compound & symmetry & system & measured & theory & remark & surface energy [J/m2] \\
\hline
PbCdSSe & R3m, No. 160 & (112̄0) surface, 8.5-Å-thick slab & - & PET-MAD-S 1.6 (machine-learned potential) & - & 0.34 \\
NaLuO₂ & I4₁/amd, No. 141 & (001) surface, 10.1-Å-thick slab & - & PBE & - & 0.82 \\
GeCSi6 & Cm & (010) surface, 9.1 Å film & - & MACE-MPA-0 (machine-learned potential) & - & 1.03 \\
anatase-type ZrO2 & I41/amd & (001) surface, 10.8 Å film & ZrO2 (monoclinic, P21/c): mean surface energy 1.9 J/m² (surface enthalpy, derived from calorimetric data) & LDA & doubtful: it includes the strain energy of another functional's geometry & 1.45 \\
Ga₄AlP₂As₃ & R3m, No. 160 & (112̄0) surface, 3.9-Å-thick slab & - & PBE & doubtful: it includes the strain energy of another functional's geometry & 0.52 \\
TiIrSi₂ & P2₁/m, No. 11 & (010) surface, 4.0-Å-thick slab & - & PBEsol & - & 1.67 \\
ZnPb & Pm3̄m, No. 221 & (110) surface, 10.4-Å-thick slab & - & WC & - & 0.56 \\
Ba₃SrBi₂ & Immm, No. 71 & (100) surface, 5.3-Å-thick slab & - & PBEsol & - & 0.52 \\
La₃Sc & Imm2, No. 44 & (100) surface, 3.6-Å-thick slab & - & PBEsol & - & 1.04 \\
ZrTiCoSi₂ & I4̄m2, No. 119 & (100) surface, 7.5-Å-thick slab & - & PBEsol & - & 1.98 \\
θ-Al₂O₃ & - & (001) surface, 11.0-Å-thick slab & Al2O3 (phase not stated): mean surface energy 0.905 J/m² (polycrystal) & PET-OMat-S (machine-learned potential) & - & 1.45 \\
ZrSiO₄ & I4̄m2, No. 119 & (100) surface, 3.7-Å-thick slab & - & PBE & doubtful: it includes the strain energy of another functional's geometry & 0.61 \\